First-principles data

At the MACE-MPA-0 (machine-learned potential) level, SrTiSb (space group I4/mmm) (+1% biaxial strain in the (110) plane, other dimensions held) shows a lowest zone-center optical phonon frequency (negative if imaginary) of 71.66 cm-1. According to r2SCAN+rVV10, F2 O2 Pb2 Sr1 (space group C2/m, monoclinic) has a lowest zone-center optical phonon frequency (negative if imaginary) of 28.33 cm-1. At the HSE06 level, B19 TiAu martensite (-3% (100) biaxial strain, out-of-plane dimension fixed) shows a lowest zone-center optical phonon frequency (negative if imaginary) of 85.12 cm-1. According to PET-OMat-S (machine-learned potential), Ag10 In1 Sn1 (space group C2/m, monoclinic) has a lowest zone-center optical phonon frequency (negative if imaginary) of 54.65 cm-1.